| Compound | System | Theory | Remark | Result |
|---|---|---|---|---|
| amorphous SiO2 surface bearing 4.1 OH groups per nm² | bis(ethylcyclopentadienyl)ruthenium adsorbed on a full inhibitor layer of tris(dimethylamino)(methyl)silane (bound by SiMe(NMe2)3 + H* → SiC5H15N2* + C2H7N; 1.4 per nm²), less one molecule per cell,, 1.45 nm² supercell | rev-vdW-DF2//r2SCAN+rVV10 | not checked against measurements; one patch of a glass that a learned potential made; the slab has a lower form | molecular adsorption energy (negative if bound) -1.07 eV |
| gaseous Ru(acac)(CO) | name: (acetylacetonato)(carbonyl)ruthenium | binary-encounter-Bethe (BEB) theory on Hartree-Fock orbitals with an ωB97M-V threshold | not checked against measurements; Hartree-Fock's electronic state may differ from DFT's | total electron-impact ionization cross section at 8 eV 0.0427 Å²; total electron-impact ionization cross section at 10 eV 0.373 Å²; total electron-impact ionization cross section at 12 eV 1.28 Å²; total electron-impact ionization cross section at 15 eV 2.92 Å²; total electron-impact ionization cross section at 20 eV 6.95 Å²; total electron-impact ionization cross section at 30 eV 13.7 Å² |
| the gas-phase dissociative ionization e⁻ + SiHFI → SiHF + I⁺ + 2 e⁻ | - | r2SCAN-D4//ωB97X-D3(BJ) | not checked against measurements | thermochemical threshold energy at 0 K 12.66 eV |
| gas-phase reaction Sr(nacnac)2 → Sr(nacnac) + nacnac | nacnac: N,N'-dimethyl-2,4-pentanediiminato | a collision-limit estimate on r2SCAN-D4//PBE0-D3(BJ) | not checked against measurements | log10 of an upper bound on the high-pressure rate constant in s⁻¹ (200 °C) -20.4; log10 of an upper bound on the high-pressure rate constant in s⁻¹ (300 °C) -13.3; log10 of an upper bound on the high-pressure rate constant in s⁻¹ (400 °C) -8.3 |
| TiO2:N,F (α-PbO2 type, 1 N_O + 1 F_O per 16 f.u.) | energetically preferred among sampled configurations, mechanically free, P1 structure | HSE06 on r2SCAN+rVV10 geometries | not checked against measurements; the α-PbO2-type cell's phonons weren't tested | calculated band gap 3.69 eV |
| amorphous Ga2O3 | O atom (bonded to 3 Ga; 3.17 Å from the defect) at interstitial H (charge -1; as a hydroxyl; nearest metals Ga at 2.4 Å, Ga at 2.5 Å, Ga at 2.5 Å, Ga at 2.6 Å and Ga at 2.7 Å) | r2SCAN meta-GGA | such values missed their lab check; a learned potential made the glass; metals trap two of the electrons, and in HSE06 such forms are almost never as stable as charge +1; includes a lasting rearrangement of the glass | quadrupole coupling C_Q of ¹⁷O 5.08 MHz; field-gradient asymmetry η 0.44 |
| zincblende GaAs | substitutional Pt impurity at the Ga site, q = -1, n_def = 1 × 10²⁰ cm⁻³, no scattering by free carriers | r2SCAN + T-matrix and Boltzmann transport | this method missed its lab check on dopants that give free carriers; the defect's scattering is probably a little low; rough, as its electronic state depends on the k-points; sensitive to a small gap between the defect's levels | lattice thermal conductivity at 200 K 24.5 W/(m K); lattice thermal conductivity at 400 K 14.9 W/(m K); lattice thermal conductivity at 600 K 10.9 W/(m K) |
| V_O defect in the interface region of a-Al2O3 on a-InGaZn4O7 | 1.4 Å into the amorphous InGaZn4O7 from interface 2, total charge 0, reaction: the O vacancy + H2 → 2 H on its cations | HISS | one path at one site in one model; the reactants have a lower arrangement; not checked against measurements | forward barrier 0.45 eV; reaction energy (final less initial state) -1.04 eV |
| gas-phase dissociation B(vinyl) → B + C2H3 | - | r2SCAN-D4//ωB97X-D3(BJ) | not checked against measurements | bond dissociation energy at 0 K 4.03 eV |
| the reaction H2* → 2 H* on Si-terminated PtSi(011) (axes b < a < c) | - | RPBE//rev-vdW-DF2 | not checked against measurements | reaction energy (each species adsorbed separately) -1.20 eV |
| amorphous In2O3 | In atom (neighbours O at 2.04, 2.14 and 2.17 Å; nearest metal In at 3.27 Å; 1.9 Å from the defect) with the most spin in its sphere at an O vacancy (charge +1; the missing O was bonded to 4 In; nearest metals In at 1.9 Å, In at 2.2 Å, In at 2.2 Å, In at 2.7 Å and In at 4.0 Å) | r2SCAN meta-GGA | not checked against measurements; a learned potential made the glass; it may ionize in a larger cell; this method's Ga and In couplings were 30 to 70% too small in two measured radicals; the isotropic part lacks core polarization; this form is never the stable one in HSE06 | isotropic ¹¹⁵In hyperfine coupling 3465 MHz; principal ¹¹⁵In hyperfine value (smallest in size) 3382 MHz; principal ¹¹⁵In hyperfine value (middle in size) 3387 MHz; principal ¹¹⁵In hyperfine value (largest in size) 3625 MHz |
| gas-phase ligand exchange Al(CH3CH(CH3)O)(CH3)2 + AlH3 → AlH(CH3)2 + AlH2(CH3CH(CH3)O) | - | ωB97X-D3(BJ) | - | reaction entropy at 298 K and 1 bar 15.8 J/(mol K); zero-point contribution to the reaction enthalpy 2.3 kJ/mol |
| half-Heusler MgCuSn | - | r2SCAN + spin-orbit coupling | not checked against measurements | Fermi surface area summed over both spins 28.1 Å⁻²; mean Fermi velocity 10.8 ×10⁵ m/s; density of states at the Fermi level 0.329 states/(eV atom) |
| gaseous TaI3 | - | ωB97M-V//PBE0-D3(BJ) | - | energy of the broken-symmetry singlet relative to the triplet 11.9 kJ/mol |
| single Ru adatom on 1 ML pseudomorphic Co/Cu(100) | - | GGA-PBEsol | the adatom is metastable, as it's lower once it enters or rearranges the surface; the added element's arrangement is assumed | distance to the nearest Co atom (at its lowest site) 2.34 Å; height above the clean surface's outermost atom (at its lowest site) 1.27 Å; Bader charge (at its lowest site) -0.23 e; magnitude of its Hirshfeld spin moment (at its lowest site) 1.33 μB |
| amorphous HfO2 with 6.7 OH per nm² | reaction O-H* + HfCp(NMe2)3 → O-Hf(C5H5)(NMe2)2* + HNMe2 (HfCp(NMe2)3 = (cyclopentadienyl)tris(dimethylamido)hafnium) at a full inhibitor layer of benzenethiol (bound by PhSH + OH* → C6H5S* + H2O; 4.2 per nm²), 1.19 nm² cell | HSE06-D3(BJ)//r2SCAN+rVV10 | not checked against measurements; a higher saddle may lie on the way; a surface atom is drawn up, over an unknown barrier; an unconfirmed saddle; one patch of a glass that a learned potential made | transition-state energy (relative to the separated reactants) 2.51 eV; activation barrier (from the adsorbed state) 3.40 eV; shift of the transition-state energy by the inhibitor (inhibited less uninhibited surface, each at its best site) 4.26 eV |